Ba2SrO3 (P-3m1), neutral Cu interstitial, 24-atom cell | vdW-DF-C09 (remark: doubtful) | total magnetization of the cell: 0.001 μB | largest single-site spin moment (m_max): 0.000 μB
tetragonal B2AsSb (P-4m2), neutral Sb vacancy, supercell size: 32 atoms, reference: pure elements | SevenNet-0 (machine-learned potential) | energy of formation: 4.10 eV
GeSSe (P3m1), As substituting for Se, 1 in 9 | PBE+D3(BJ) | substitutional energy: 1.14 eV
orthorhombic TaNb3O8 (Cmmm) | SevenNet-l3i5 (machine-learned potential) | bulk modulus B_0: 233 GPa